First-principles data

A C atom (in C3H6O; bonded to O and 2 C, and to C of the surface) of reacted acetone (turned into C4H9O (with CH3 from the slab, on Si)) on α-cristobalite SiO2(101) surface with 2.4 OSi(CH3)3 and 2.4 OH groups per nm² (coverage 0.61 per nm²) was studied in HSE06 ΔSCF on r2SCAN+rVV10 geometries (remark: its lab check passed, but had no case like this; one of several forms of this termination; other products may be lower), where its core-level C 1s binding energy (from the vacuum level of the adsorbate-free surface, calibrated to one measured line) equals 291.27 eV.

Within PBEsol ΔSCF on r2SCAN+rVV10 geometries, a C atom (bonded to F and 2 C; one of 2 alike) of intact adsorbed hexafluorobutadiene on O-covered Mo(110) (0.50 ML, threefold sites, 2×1) (coverage 0.89 per nm²) (remark: its lab check passed, but had no case like this; a bond of the surface opens) is found to have a core-level C 1s binding energy (from the Fermi level, calibrated to one measured line) of 286.28 eV.

Within PBEsol ΔSCF on r2SCAN+rVV10 geometries, a C atom (in CH3In; bonded to 3 H and In) of reacted InMe3 (split into CH3In (on N) and 2 × CH3 (on Al)) on clean AlN(10-10) slab (coverage 1.08 per nm²) (remark: its lab check passed, but had no case like this; other products may be lower) is found to have a core-level C 1s binding energy (from the vacuum level of the adsorbate-free surface, calibrated to one measured line) of 289.57 eV.

Within r2SCAN ΔSCF on r2SCAN+rVV10 geometries, a C atom (bonded to H and 2 C, and to Co of the surface; C-C 1.42 to 1.44 Å, C-surface Co 2.04 Å; one of 3 alike) of intact adsorbed aniline on pristine Co(0001) (coverage 1.19 per nm²) (remark: its lab check passed, but had no case like this) is found to have a core-level C 1s binding energy (from the Fermi level, calibrated to one measured line) of 284.47 eV.

A C atom (bonded to H, 2 C and Co; one of 5 alike) of intact adsorbed CoCp(CO)2 on Ir(111)-(2×2)-O (θ = 1/4, fcc sites) (coverage 0.98 per nm²) was studied in RPBE ΔSCF on r2SCAN+rVV10 geometries (remark: its lab check passed, but had no case like this; partly dissociated, with a bond stretched by over 18%; at best metastable, as a reacted form is lower; a bond of the surface opens), where its core-level C 1s binding energy (from the Fermi level, calibrated to one measured line) equals 284.02 eV.

Within PBEsol ΔSCF on r2SCAN+rVV10 geometries, a C atom (in C6H6N; bonded to H and 2 C; one of 5 alike) of the adsorbed product of the step OH* + aniline → NHPh* + H2O on hydroxylated m-HfO2(-111) with terminal and bridging OH coverages of 2.3 and 2.3 nm⁻² (coverage 0.76 per nm²) (remark: its lab check passed, but had no case like this; the product may have lower forms) is found to have a core-level C 1s binding energy (from the vacuum level of the adsorbate-free surface, calibrated to one measured line) of 289.29 eV.

A C atom (bonded to H, 2 C and Ir; C-C 1.44 Å, C-Ir 2.18 Å; one of 2 alike) of gaseous (1,3-cyclohexadiene)(methylcyclopentadienyl)iridium (Ir(MeCp)(chd)) (isolated molecule) was studied in HSE06 ΔSCF on r2SCAN+rVV10 geometries (remark: its lab check passed, but lacked some of these elements), where its core-level C 1s binding energy (from the vacuum level, calibrated to one measured line) equals 290.03 eV and its core-level C 1s binding-energy shift (relative to C bonded to 4 H in gaseous CH4) equals -0.81 eV.

Within RPBE ΔSCF on r2SCAN+rVV10 geometries, a C atom (bonded to H, O and 2 C) of intact adsorbed iPrOH on clean RuAl(110) slab (coverage 1.00 per nm²) (remark: its lab check passed, but had no case like this) is found to have a core-level C 1s binding energy (from the Fermi level, calibrated to one measured line) of 286.74 eV.

A C atom (bonded to 3 H and Al, and to In of the surface) of intact adsorbed AlMe3 on clean amorphous InGaZnO4 surface (coverage 0.86 per nm²) was studied in PBEsol ΔSCF on r2SCAN+rVV10 geometries (remark: its lab check passed, but had no case like this; one small patch, and a learned potential made the glass; at best metastable, as a reacted form is lower), where its core-level C 1s binding energy (from the vacuum level of the adsorbate-free surface, calibrated to one measured line) equals 289.60 eV.

Within RPBE ΔSCF on r2SCAN+rVV10 geometries, a C atom (bonded to 3 H and N; one of 4 alike) of gaseous bis(tert-butylimido)bis(dimethylamido)tungsten (W(NtBu)2(NMe2)2) (isolated molecule) (remark: its lab check passed, but lacked some of these elements) is found to have a core-level C 1s binding energy (from the vacuum level, calibrated to one measured line) of 290.77 eV and a core-level C 1s binding-energy shift (relative to C bonded to 4 H in gaseous CH4) of -0.07 eV.

A C atom (bonded to 3 H and S; one of 2 alike) of gaseous dimethyl sulfide (Me2S) (isolated molecule) was studied in HSE06 ΔSCF on r2SCAN+rVV10 geometries, where its core-level C 1s binding energy (from the vacuum level, calibrated to one measured line) equals 291.23 eV and its core-level C 1s binding-energy shift (relative to C bonded to 4 H in gaseous CH4) equals 0.39 eV.

Within PBEsol ΔSCF on r2SCAN+rVV10 geometries, a C atom (bonded to 2 H, C and Ga; one of 3 alike) of intact adsorbed GaEt3 on amorphous Al2O3 with 7.2 OH per nm² (coverage 0.90 per nm²) (remark: its lab check passed, but had no case like this; one small patch, and a learned potential made the glass; the surface is metastable, as it has a lower form) is found to have a core-level C 1s binding energy (from the vacuum level of the adsorbate-free surface, calibrated to one measured line) of 288.42 eV.